Calculated properties

Crystal & System & Theory & Remark & Result \\
\hline
a Si vacancy near the interface of Hf0.5Zr0.5O2/SiO2 on Si(001) & 1.7 Å into the Si from interface 1, the upper (001) face of Si against SiO2, at a site bonded to 4 Si & TASK & one site in one model; a nearby site is lower; a lower state of another sort isn't counted; includes a wider rearrangement of the stack; not converged with the cell's size; the same calculation in HSE06 missed its lab check & spacing of the (q/q−1) and (q+1/q) charge transition levels, U_eff = ε(q/q−1) − ε(q+1/q), at q = -1 -0.82 eV \\
interstitial C near the interface of nitrided SiO2 on the polar faces of 4H-SiC & 2.2 Å into the amorphous SiO2 from interface 2, the C face, (000-1), of 4H-SiC against nitrided SiO2, bonded to 1 O + 1 Si at charge +2, bonded to 1 O + 2 Si at charge -2 & TASK & one site in one model; includes a wider rearrangement of the stack; its rebonding leaves an atom further out short of a bond; the defect moves or rebonds away from this site; not converged with the cell's size; the same calculation in HSE06 missed its lab check & spacing of the (q/q−1) and (q+1/q) charge transition levels, U_eff = ε(q/q−1) − ε(q+1/q), at q = 0 2.69 eV; spacing of the (q/q−1) and (q+1/q) charge transition levels, U_eff = ε(q/q−1) − ε(q+1/q), at q = -1 -0.11 eV \\
O_i near the a-Al$_{2}$O$_{3}$/bixbyite In$_{2}$O$_{3}$(001) interface & 2.7 Å into the amorphous Al2O3 from interface 2, bonded to 1 Al + 1 In + 1 O at charge +2, bonded to 3 Al at charge -2 & HSE06 hybrid DFT & one site in one model; the defect moves or rebonds away from this site; its depth differs with its charge; this method missed its lab check & spacing of the (q/q−1) and (q+1/q) charge transition levels, U_eff = ε(q/q−1) − ε(q+1/q), at q = 0 1.86 eV \\
interstitial oxygen close to the interface of o-Hf$_{0.5}$Zr$_{0.5}$O$_{2}$(100) with amorphous SiO$_{2}$ & 0.1 Å into the orthorhombic Hf0.5Zr0.5O2 from interface 1, bonded to 2 Hf + 1 Zr at charge +1, bonded to 1 Hf + 1 Si + 1 Zr at charge -2 & r2SCAN meta-GGA & one site in one model; the defect moves or rebonds away from this site; the same calculation in HSE06 missed its lab check & spacing of the (q/q−1) and (q+1/q) charge transition levels, U_eff = ε(q/q−1) − ε(q+1/q), at q = 0 0.75 eV; spacing of the (q/q−1) and (q+1/q) charge transition levels, U_eff = ε(q/q−1) − ε(q+1/q), at q = -1 -0.91 eV \\
As-site vacancy near the interface of Al$_{2}$O$_{3}$ atop As-terminated In$_{0.5}$Ga$_{0.5}$As(001) & 1.1 Å into the In0.5Ga0.5As from interface 1, the upper As-terminated (001) face of In0.5Ga0.5As against Al2O3, at a site bonded to 1 Al + 1 Ga + 1 In & TASK & one site in one model; not converged with the cell's size; a charge may be bound only by the small cell; the same calculation in HSE06 missed its lab check & spacing of the (q/q−1) and (q+1/q) charge transition levels, U_eff = ε(q/q−1) − ε(q+1/q), at q = +1 1.51 eV; spacing of the (q/q−1) and (q+1/q) charge transition levels, U_eff = ε(q/q−1) − ε(q+1/q), at q = 0 0.20 eV \\
interstitial H near SiO$_{2}$ on Si-strained Si$_{0.5}$Ge$_{0.5}$(001) & distance to interface 2 = 0.4 Å, in a-SiO$_{2}$, CN(Si) = 1 at q = +1, CN(Si) = 1 at q = -1 & HSE06 hybrid DFT & one site in one model; includes a wider rearrangement of the stack; its rebonding leaves an atom further out short of a bond; its depth differs with its charge; this method missed its lab check & spacing of the (q/q−1) and (q+1/q) charge transition levels, U_eff = ε(q/q−1) − ε(q+1/q), at q = 0 0.12 eV \\
In-site vacancy near the interface of Al$_{2}$O$_{3}$ atop In-terminated InP(001) & 1.2 Å into the InP from interface 1, the upper cation-terminated (001) face of InP against Al$_{2}$O$_{3}$, site bonded to 2 O + 2 P & HSE06 hybrid DFT & one site in one model; the defect moves or rebonds away from this site; this method missed its lab check & spacing of the (q/q−1) and (q+1/q) charge transition levels, U_eff = ε(q/q−1) − ε(q+1/q), at q = -1 0.64 eV \\
interstitial H atom in the vicinity of the a-La$_{2}$O$_{3}$/a-HfO$_{2}$ interface & 5.3 Å from interface 2 in a-La$_{2}$O$_{3}$, coordinated by 1 La and 1 O in the +1 charge state and by 3 La in the -1 charge state & HSE06 hybrid DFT & one site in one model; includes a wider rearrangement of the stack; the H stays a proton, with its electrons on the stack's own atoms; this method missed its lab check & spacing of the (q/q−1) and (q+1/q) charge transition levels, U_eff = ε(q/q−1) − ε(q+1/q), at q = 0 -2.05 eV \\
interstitial H near the interface of Al2O3 on Si(001) & 0.2 Å into the amorphous Al2O3 from interface 1, the upper (001) face of Si against Al2O3, bonded to 1 O at charge +1, bonded to 1 Si at charge -1 & TASK & one site in one model; includes a wider rearrangement of the stack; its rebonding leaves an atom further out short of a bond; not converged with the cell's size; its depth differs with its charge; the same calculation in HSE06 missed its lab check & spacing of the (q/q−1) and (q+1/q) charge transition levels, U_eff = ε(q/q−1) − ε(q+1/q), at q = 0 -0.20 eV \\
interstitial O in amorphous In-Ga-Zn-O with an In:Ga:Zn atomic ratio of 2:1:1 & site hosting a peroxo group at defect charge 0, one O bound to two In (2.25, 2.34 Å) and the other to three In (2.23, 2.29, 2.30 Å) & HSE06 hybrid DFT & a learned potential made the glass; not checked against measurements, and a related check on crystals missed; a single hole may be bound too weakly; one site in one model; includes a lasting rearrangement of the glass & effective Hubbard correlation energy U of the defect -1.04 eV \\
an Al vacancy near the interface of SiO2 on the polar faces of Al0.25Ga0.75N & 3.9 Å into the Al0.25Ga0.75N from interface 2, the N face, (000-1), of Al0.25Ga0.75N against SiO2, at a site bonded to 4 N & r2SCAN meta-GGA & one site in one model; a broken-symmetry spin state; the same calculation in HSE06 missed its lab check & spacing of the (q/q−1) and (q+1/q) charge transition levels, U_eff = ε(q/q−1) − ε(q+1/q), at q = 0 1.13 eV \\
C interstitial near the Al$_{2}$O$_{3}$/4H-SiC(0001) interface & 4.0 Å inside the a-Al$_{2}$O$_{3}$ layer from interface 2, the (000-1) C face of 4H-SiC, (1 Al, 2 O) bonding in the +2 charge state, 5 Al in the -4 charge state & HSE06 hybrid DFT & one site in one model; includes a wider rearrangement of the stack; not converged with the cell's size; this method missed its lab check & spacing of the (q/q−1) and (q+1/q) charge transition levels, U_eff = ε(q/q−1) − ε(q+1/q), at q = +1 -0.48 eV \\
interstitial O atom in the vicinity of the a-HfO$_{2}$/a-Al$_{2}$O$_{3}$ interface & distance to interface 2 = 0.9 Å, in a-Al$_{2}$O$_{3}$, CN(O) = 2 at q = +2, CN(Al) = 2 and CN(Hf) = 2 at q = -2 & HISS & one site in one model; the defect moves or rebonds away from this site; not converged with the cell's size; its depth differs with its charge; the same calculation in HSE06 missed its lab check & spacing of the (q/q−1) and (q+1/q) charge transition levels, U_eff = ε(q/q−1) − ε(q+1/q), at q = +1 -0.85 eV \\
N_O point defect close to the interface of amorphous Al$_{2}$O$_{3}$ on amorphous InGa$_{3}$Zn$_{2}$O$_{8}$ & at a depth of 1.2 Å in amorphous Al$_{2}$O$_{3}$ from interface 1, with 2 Al and 1 Ga nearest neighbors & r2SCAN meta-GGA & one site in one model; not converged with the cell's size; the same calculation in HSE06 missed its lab check & spacing of the (q/q−1) and (q+1/q) charge transition levels, U_eff = ε(q/q−1) − ε(q+1/q), at q = 0 0.26 eV \\
interstitial O near SiO$_{2}$ on Si-strained Si$_{0.75}$Ge$_{0.25}$(001) & 3.7 Å past interface 2 into the amorphous SiO$_{2}$, for q = 0 bound to 1 O + 1 Si, for q = -2 bound to 2 Si & TASK & one site in one model; the defect moves or rebonds away from this site; its depth differs with its charge; the same calculation in HSE06 missed its lab check & spacing of the (q/q−1) and (q+1/q) charge transition levels, U_eff = ε(q/q−1) − ε(q+1/q), at q = -1 1.15 eV \\
a Si vacancy near the interface of HfO2/SiO2 on Si(110) & 6.5 Å into the Si from interface 1, the upper (110) face of Si against SiO2, at a site bonded to 4 Si & HSE06 hybrid DFT & one site in one model; a nearby site is lower; a lower state of another sort isn't counted; a broken-symmetry spin state; this method missed its lab check & spacing of the (q/q−1) and (q+1/q) charge transition levels, U_eff = ε(q/q−1) − ε(q+1/q), at q = +1 0.36 eV; spacing of the (q/q−1) and (q+1/q) charge transition levels, U_eff = ε(q/q−1) − ε(q+1/q), at q = 0 0.56 eV; spacing of the (q/q−1) and (q+1/q) charge transition levels, U_eff = ε(q/q−1) − ε(q+1/q), at q = -1 0.23 eV \\
H_i at the Si$_{3}$N$_{4}$/Al$_{0.25}$Ga$_{0.75}$N interface for both polarities of Al$_{0.25}$Ga$_{0.75}$N & 2.0 Å into the amorphous Si3N4 from interface 2, the N face, (000-1), of Al0.25Ga0.75N against Si3N4, bonded to 1 N at charge +1, bonded to 1 N at charge -1 & TASK & one site in one model; includes a wider rearrangement of the stack; the defect moves or rebonds away from this site; the H stays a proton, with its electrons on the stack's own atoms; not converged with the cell's size; the same calculation in HSE06 missed its lab check & spacing of the (q/q−1) and (q+1/q) charge transition levels, U_eff = ε(q/q−1) − ε(q+1/q), at q = 0 -2.63 eV \\
self-trapped holes (a peroxide at charge +2) in amorphous Ga-Zn oxide (Ga:Zn = 1:2) & within a few Å of an O atom contributing to the VBM, initially fourfold coordinated by Zn (1.94, 1.95, 1.99, 2.04 Å) & HSE06 hybrid DFT & a learned potential made the glass; not checked against measurements, and a related check on crystals missed; a single hole may be bound too weakly; one site in one model & effective Hubbard correlation energy U of the defect -0.38 eV \\
interstitial oxygen close to the interface of a-HfO$_{2}$ on 1L WSe$_{2}$ & 0.1 Å into the monolayer WSe2 from interface 1, bonded to 1 Hf + 1 Se at charge 0, bonded to 3 Hf at charge -2 & r²SCAN+rVV10 & one site in one model; includes a wider rearrangement of the stack; the defect moves or rebonds away from this site; not converged with the cell's size; its depth differs with its charge; the same calculation in HSE06 missed its lab check & spacing of the (q/q−1) and (q+1/q) charge transition levels, U_eff = ε(q/q−1) − ε(q+1/q), at q = -1 -2.10 eV \\
an O vacancy near the interface of amorphous Al2O3 on β-Ga2O3(-201) & 1.4 Å into the amorphous Al2O3 from interface 1, at a site bonded to 3 Al & r2SCAN meta-GGA & one site in one model; a lower structure may be missing; the same calculation in HSE06 missed its lab check & spacing of the (q/q−1) and (q+1/q) charge transition levels, U_eff = ε(q/q−1) − ε(q+1/q), at q = +1 -0.53 eV \\
an Al vacancy near the interface of pseudomorphic Al0.25Ga0.75N on GaN(0001) & 3.5 Å into the Al0.25Ga0.75N from interface 2, the N face, (000-1), of GaN against Al0.25Ga0.75N, at a site bonded to 4 N & HSE06 hybrid DFT & one site in one model; the defect moves or rebonds away from this site; this method missed its lab check & spacing of the (q/q−1) and (q+1/q) charge transition levels, U_eff = ε(q/q−1) − ε(q+1/q), at q = +3 0.85 eV \\
single Si vacancy in the near-interface region of HfO$_{2}$ on (001)-oriented Si & 8.5 Å into the Si from interface 2, the lower (001) face of Si against HfO2, at a site bonded to 4 Si & HISS & one site in one model; a nearby site is lower; a lower state of another sort isn't counted; the same calculation in HSE06 missed its lab check & spacing of the (q/q−1) and (q+1/q) charge transition levels, U_eff = ε(q/q−1) − ε(q+1/q), at q = +1 0.53 eV; spacing of the (q/q−1) and (q+1/q) charge transition levels, U_eff = ε(q/q−1) − ε(q+1/q), at q = 0 0.50 eV; spacing of the (q/q−1) and (q+1/q) charge transition levels, U_eff = ε(q/q−1) − ε(q+1/q), at q = -1 0.54 eV \\
S substituting for O near the interface of amorphous HfO$_{2}$ on single-layer MoS$_{2}$ & 3-coordinated site (all Hf) in amorphous HfO$_{2}$, 1.2 Å away from interface 1 & HISS & one site in one model; includes a wider rearrangement of the stack; not converged with the cell's size; the same calculation in HSE06 missed its lab check & spacing of the (q/q−1) and (q+1/q) charge transition levels, U_eff = ε(q/q−1) − ε(q+1/q), at q = +5 0.26 eV; spacing of the (q/q−1) and (q+1/q) charge transition levels, U_eff = ε(q/q−1) − ε(q+1/q), at q = +4 1.81 eV; spacing of the (q/q−1) and (q+1/q) charge transition levels, U_eff = ε(q/q−1) − ε(q+1/q), at q = +3 -1.61 eV; spacing of the (q/q−1) and (q+1/q) charge transition levels, U_eff = ε(q/q−1) − ε(q+1/q), at q = +2 1.18 eV \\
interstitial H close to the interface of Al$_{2}$O$_{3}$ on the In-terminated (001) surface of InAs & 0.1 Å into the amorphous Al2O3 from interface 2, the lower cation-terminated (001) face of InAs against Al2O3, bonded to 1 O at charge +1, bonded to 1 O at charge -1 & HISS & one site in one model; includes a wider rearrangement of the stack; the H stays a proton, with its electrons on the stack's own atoms; a charge may be bound only by the small cell; an unsure charge correction; the same calculation in HSE06 missed its lab check & spacing of the (q/q−1) and (q+1/q) charge transition levels, U_eff = ε(q/q−1) − ε(q+1/q), at q = 0 -0.05 eV \\
V_N defect in the interface region of Si$_{3}$N$_{4}$ on GaN(1-100) & 0.5 angstroms inside the GaN from interface 2, at a site with 3 Ga and 1 Si bonds & HISS & one site in one model; includes a wider rearrangement of the stack; involves a charge at which the stack's own anions bond to each other; not converged with the cell's size; the same calculation in HSE06 missed its lab check & spacing of the (q/q−1) and (q+1/q) charge transition levels, U_eff = ε(q/q−1) − ε(q+1/q), at q = +2 -1.07 eV \\
O vacancy near the amorphous La$_{2}$O$_{3}$/amorphous SiO$_{2}$ interface & at a depth of 0.3 Å in amorphous SiO$_{2}$ from interface 1, with 2 La and 1 Si nearest neighbors & HISS & one site in one model; not converged with the cell's size; the same calculation in HSE06 missed its lab check & spacing of the (q/q−1) and (q+1/q) charge transition levels, U_eff = ε(q/q−1) − ε(q+1/q), at q = +1 -0.48 eV \\